Simulation summary

- Ca-substituted wurtzite ZnO (50% cation-site substitution), 0 GPa, Zn₂₄Ca₂₄O₄₈ quasirandom supercell, single configuration, one polar domain: HSE06 (remark: the same calculation in r2SCAN+rVV10 missed its lab check; uncertain, as one strain is very soft) piezoelectric strain constant d33 115.3 pm/V, piezoelectric strain constant d31 -42.5 pm/V, piezoelectric strain constant d15 -4.9 pm/V
- heavily vanadium-doped β-Ga₂O₃ (C2/m) with dopants occupying 8.33% of the gallium sites (3.2×10²¹ atoms/cm³), dopants: neutral and periodic, site neighbors: 6 O, lattice: undoped r2SCAN, SOC: off: HSE06 on r2SCAN geometries (remark: not checked against measurements) magnetic moment per dopant atom 2 Bohr magnetons, local spin moment m_V 1.86 Bohr magnetons, magnetic moment on the neighbours of V -0.03 Bohr magnetons